Calculated properties

Q: What does r²SCAN+D3(BJ) give for monoclinic HfTeSe$_{4}$ (P2/m, no. 10)?
A: The a-axis lattice constant is 6.160 Å, the unit-cell parameter b is 3.837 Å, the c-axis length is 6.787 Å, the mass per unit volume is 6.438 g/cc, the avg. NN distance r$_{NN}$ is 2.698 Å and the β (conventional cell) is 90.67 deg.